DFT results

transition-state theory on rev-vdW-DF2//r²SCAN+rVV10 (no better than guessing on published processes) run on bare Cu(111) vs. β-Si₃N₄(0001) (6.0 nm⁻² OH, 6.0 nm⁻² NH), initial uptake of HfCl4 after the inhibitor (dimethylamino)trimethylsilane (100 Pa; a layer with a one-molecule gap in each cell wherever it stays), 10 Pa precursor partial pressure (remark: this method missed its lab check on sticking probabilities; first steps on ideal surfaces, not a film's selectivity; the limits are for a further step that takes 1 s or no time; the slab has a lower form; this approach missed its lab check on selectivity; uptake on hydroxylated Si3N4 is rough) finished: lower bound on log10 of the Cu(111):hydroxylated Si₃N₄ uptake-rate ratio at 150 °C = -8.8, lower bound on log10 of the Cu(111):hydroxylated Si₃N₄ uptake-rate ratio at 250 °C = -10.2, lower bound on log10 of the Cu(111):hydroxylated Si₃N₄ uptake-rate ratio at 350 °C = -7.2, upper-bound estimate of the decadic logarithm of the uptake-rate ratio of Cu(111) to hydroxylated Si₃N₄ at 150 °C = 0.0, upper-bound estimate of the decadic logarithm of the uptake-rate ratio of Cu(111) to hydroxylated Si₃N₄ at 250 °C = 3.8, upper-bound estimate of the decadic logarithm of the uptake-rate ratio of Cu(111) to hydroxylated Si₃N₄ at 350 °C = 3.8